r2SCAN with semicore states gives an O atom (bonded to 2 In, 1 Ga and 1 Zn at 1.86 to 2.31 Å) in InGaZnO4 (amorphous, low density, 4.75 g/cm³) (non-defective cell, melt-quench realization 5) (remark: such values missed their lab check; a learned potential made the glass) a quadrupole coupling C_Q of ¹⁷O of -1.95 MHz.